Task: estimate the GGA-PBEsol result for WMoN2 (space group P-3m1) (+1% uniaxial strain along [0001]).
Answer: volume 9.9 Å³ per atom

Task: estimate the GGA-PBEsol result for HgMg2Te4Zn (space group Cm).
Answer: conduction-band effective mass 0.10 m_0

Q: What does GGA-PBEsol give for an atomically thin sheet of SeTeTi (in the unit cell of MoSeTe) (remark: doubtful)?
A: The WF is 5.10 eV.

Task: estimate the GFN1-xTB (tight binding) result for wurtzite InAs (space group P63mc) (+2.4% biaxial strain in the (11-20) plane).
Answer: lowest zone-center optical phonon frequency (negative if imaginary) 21.27 cm⁻¹

Task: estimate the PET-OMAD-S+D3(BJ) (machine-learned potential) result for CdF4Zn (space group Cmmm) ([100] axis strained uniaxially by -2%).
Answer: strain energy per atom 1.775 meV atom⁻¹ and σ (uniaxial, tension positive) -2.131 GPa

Task: estimate the rev-vdW-DF2 result for Fe4MnV (space group P-6m2) ((0001) plane strained biaxially by +1.5%) (remark: doubtful).
Answer: magnetic moment 1.12 μB/atom

Task: estimate the PBEsol+U result for AlInO2Ti4 (space group P-6m2) ((10-10) plane strained biaxially by -1.6%).
Answer: calculated energy gap 0.00 eV

Q: What does PET-MAD-S 1.6 (machine-learned potential) give for Br2Cl3Cs2IPb2 (space group Pmm2) (+2% (001) biaxial strain, out-of-plane dimension fixed)?
A: The strain energy per atom is 4.695 meV atom⁻¹ and the average in-plane stress (tensile positive) is 0.883 GPa.

Task: estimate the MEAM (force field) result for wurtzite aluminum nitride (space group P63mc) (+2% strain along [11-20], no Poisson relaxation).
Answer: strain energy per atom 3.928 meV atom⁻¹ and σ (uniaxial, tension positive) 5.681 GPa

Task: estimate the PBE+rVV10L result for Ag2CsI3 (space group Cmcm).
Answer: calculated minimum direct band gap 2.261 eV

Q: What does SevenNet-l3i5 (machine-learned potential) give for MnFe2Ni2 (space group I4mm) (+2% uniaxial strain along [001], other dimensions held)?
A: The strain energy per atom is 5.331 meV atom⁻¹ and the σ (uniaxial, tension positive) is 8.598 GPa.

Q: What does GGA-PBEsol give for BeO4Te (space group I-4) ([100], [001] shear strain component = +1.8%) (remark: without LO-TO splitting)?
A: The highest phonon wavenumber at q = 0 (without LO–TO splitting) is 810 cm⁻¹.

Q: What does GGA-PBEsol give for GaN2Sc (space group P3m1) (external pressure of 5 GPa)?
A: The harmonic average of the effective mass of holes over crystal directions is 2.199 m_0, the Hill-averaged shear modulus GH is 55.90 GPa, the E_VRH is 151.6 GPa, the elastic tensor component C11 is 279.2 GPa and the elastic tensor component C12 is 142.7 GPa.

Q: What does GGA-PBE give for SiGe7 (space group Pmm2) (+2% biaxial strain in the (100) plane, other dimensions held)?
A: The average nearest-neighbour interatomic distance is 2.498 angstrom, the minimum first-shell coordination distance d_min of Ge is 2.477 angstrom and the maximum distance from Ge to its first-shell neighbors is 2.542 angstrom.

Q: What does r2SCAN+rVV10 give for Hf2Li6O7 (space group C2/c) (remark: doubtful: it includes the strain energy of another functional's geometry)?
A: The E_form is -2.92 eV/atom.

Task: estimate the LDA result for CoCu2 (space group Fm-3m) (remark: without LO-TO splitting).
Answer: highest phonon wavenumber at q = 0 (without LO–TO splitting) 275 cm⁻¹